DFT results

compound, symmetry, case, method, remark, result, experiment
SnSiS2Se2, -, ultrathin sheet, HSE06, doubtful, E_vac − E_VBM 6.55 eV, -
PtPd3Ge2Si2, Pm, [100] axis strained uniaxially by +1%, PBEsol, -, cell volume per atom 15.3 Å³ per atom, -
InAg3, I4/mmm, at a pressure of 6 GPa, PBE, -, mean density of states in a window of roughly ±0.2 eV centred on E_F 0.278 states/eV per atom; average Fermi velocity 12.90 10⁵ m/s, -
spinel Mg2SiO4, -, (001) plane strained biaxially by -1%, PBEsol, -, ρ_calc 3.565 g/cm3; average distance from each atom to its closest neighbor 1.782 Å; minimum distance from Mg to its nearest neighbors 2.048 Å; maximum distance from Mg to its first-shell neighbors 2.077 Å; lattice strain Δd/d_0 of the (001) planes 0.701 %, "unstrained Mg2SiO4 (ringwoodite, Fd-3m): density 3.563 g/cm³ (anhydrous)"
TiSiO4, P2, -, PBE, doubtful, hole effective mass m_h* harmonically averaged over directions 2.977 m_e, -
AlSe, C2/m, -, r2SCAN+D3(BJ), -, cell volume per atom 26.2 Å³ per atom, -
W3S4Se2, -, "ultrathin sheet, strained +4.5% along both in-plane axes", PBEsol, -, computed min. direct gap 1.333 eV, -
TiWO4, I-4m2, (001) plane strained biaxially by -1%, PBE, -, lattice strain Δd/d_0 of the (001) planes 0.483 %, -
ZrHfN, Cmmm, "-3.6% equibiaxial strain in (100), other strain components zero", SevenNet-l3i5 (machine-learned potential), -, strain energy 55.08 meV per atom; average in-plane stress (tensile positive) -16.70 GPa, -
Zn6SeTe5, P3m1, -, PBE, -, m_e* 0.12 m_e, -
rock-salt YbSe, Fm-3m, (001) plane strained biaxially by +1%, HSE06, 4f levels left out, computed min. direct gap 3.610 eV, -
Al2Ga3As3Sb2, I-4m2, [110] axis strained uniaxially by +0.75%, PBE, -, cell volume per atom 26.3 Å³ per atom, -
TiHfPb2O6, P4mm, -, PBE, -, m_e* 0.88 m_e, -
stannite SnMnCu2Se4, -, -, PBEsol, -, net spin moment 0.59 Bohr magnetons per atom, -
ordered Sn0.25Si0.25Ge0.5, P3m1, (0001) plane strained biaxially by +1.6%, GFN1-xTB (tight binding), -, cell volume per atom 26.0 Å³ per atom, -
GeZrO3, Pm-3m, -, PBEsol, -, modulus of rigidity (Hill average) 70.17 GPa; Hill Young's modulus E_H 185.2 GPa; C11 342.5 GPa; C12 85.45 GPa; C44 45.65 GPa, -